Calculated properties

Al₀.₂₅Ga₀.₇₅N(0001) with an overlayer of Al₂O₃, Ga atom (bonded to 1 O at 1.91 Å and 3 N at 1.93 to 1.97 Å; 3.5 Å from the defect's centre; 0.9 Å into the Al0.25Ga0.75N from the interface at the Ga face (0001) of Al0.25Ga0.75N) at interstitial H (charge +1; 0.7 Å into the amorphous Al2O3 from the interface at the Ga face (0001) of Al0.25Ga0.75N) in a stack by PBEsol ΔSCF on HSE06 geometries (remark: atoms' shifts narrowly missed their lab check; one small model of the interface; the glass has partly ordered; a bond of the stack has broken) => E_B(Ga 2p) − ⟨E_B⟩(Ga 2p inside defect-free Al₀.₂₅Ga₀.₇₅N) 0.76 eV, initial-state contribution to the Ga 2p core-level shift relative to the mean line position inside defect-free Al₀.₂₅Ga₀.₇₅N 0.52 eV, core-hole relaxation part of the Ga 2p chemical shift with respect to the mean line inside the defect-free Al₀.₂₅Ga₀.₇₅N 0.24 eV